At the HSE06 on r2SCAN geometries level, a Zn atom (neighbours O at 1.94, 1.95 and 1.96 Å; H at 1.75 Å; nearest metal Ga at 2.88 Å; 1.75 Å from the defect) at interstitial H (charge 0; as H on metal; nearest metals Zn at 1.7 Å, Zn at 1.7 Å, Ga at 2.8 Å, Zn at 2.8 Å and Zn at 3.1 Å) in amorphous In-Ga-Zn-O (In:Ga:Zn = 1:3:6) (remark: a learned potential made the glass; the structure isn't a minimum in HSE06; the isotropic part lacks core polarization; this form is never the stable one in HSE06) shows an A_iso(⁶⁷Zn) of -28.4 MHz, a smallest-magnitude principal component of the zinc-67 hyperfine interaction of -11.7 MHz, a principal ⁶⁷Zn hyperfine coupling constant of intermediate magnitude of -36.5 MHz and a principal ⁶⁷Zn HFCC (largest in magnitude) of -37.2 MHz.

According to LAK on r2SCAN geometries, a Zn atom (neighbours O at 1.98, 2.00, 2.01 and 2.09 Å; H at 1.81 Å; nearest metal Zn at 2.78 Å; 1.81 Å from the defect) at interstitial H (charge 0; as H on metal; nearest metals Zn at 1.8 Å, Zn at 1.9 Å, In at 2.5 Å, Ga at 2.8 Å and Zn at 3.4 Å) in amorphous InGaZnO4 (cooled at 3 K/ps) (remark: a learned potential made the glass; the structure isn't a minimum in HSE06; the isotropic part lacks core polarization; this form is never the stable one in HSE06) has an A_iso(⁶⁷Zn) of -38.0 MHz, a smallest-magnitude principal component of the zinc-67 hyperfine interaction of -22.3 MHz, a principal ⁶⁷Zn hyperfine coupling constant of intermediate magnitude of -36.9 MHz and a principal ⁶⁷Zn HFCC (largest in magnitude) of -54.7 MHz.

At the HSE06 on r2SCAN geometries level, a Zn atom (neighbours O at 1.93, 1.95, 1.98 and 2.16 Å; H at 1.85 Å; nearest metal Zn at 2.77 Å; 1.85 Å from the defect) at interstitial H (charge 0; as H on metal; nearest metals Zn at 1.9 Å, Zn at 1.9 Å, Zn at 2.8 Å, Ga at 2.9 Å and Ga at 3.4 Å) in amorphous Ga-Zn-O with Ga:Zn = 1:2 (remark: a learned potential made the glass; the structure isn't a minimum in HSE06; the isotropic part lacks core polarization; this form is never the stable one in HSE06) shows an A_iso(⁶⁷Zn) of -49.7 MHz, a smallest-magnitude principal component of the zinc-67 hyperfine interaction of -36.9 MHz, a principal ⁶⁷Zn hyperfine coupling constant of intermediate magnitude of -50.4 MHz and a principal ⁶⁷Zn HFCC (largest in magnitude) of -61.7 MHz.

According to LAK on r2SCAN geometries, a Zn atom (neighbours O at 1.89, 1.98, 1.99 and 2.04 Å; nearest metal Zn at 2.90 Å; 3.47 Å from the defect) at interstitial H (charge 0; as H on metal; nearest metals Zn at 1.7 Å, Zn at 1.8 Å, Zn at 3.1 Å, Zn at 3.3 Å and Ga at 3.3 Å) in amorphous Ga-Zn oxide (Ga:Zn = 1:5) (remark: a learned potential made the glass; the structure isn't a minimum in HSE06; the isotropic part lacks core polarization; this form is never the stable one in HSE06) has an A_iso(⁶⁷Zn) of -9.6 MHz, a smallest-magnitude principal component of the zinc-67 hyperfine interaction of -7.4 MHz, a principal ⁶⁷Zn hyperfine coupling constant of intermediate magnitude of -9.8 MHz and a principal ⁶⁷Zn HFCC (largest in magnitude) of -11.5 MHz.